DFT results

ordered Ga2Se0.5S0.5Te2 (space group Cm, No. 8) by DFT (LDA) (remark: doubtful: it includes the strain energy of another functional's geometry) → E_mix (ref. Ga2SeTe2 and Ga2STe2, both Imm2) 0.608 meV/atom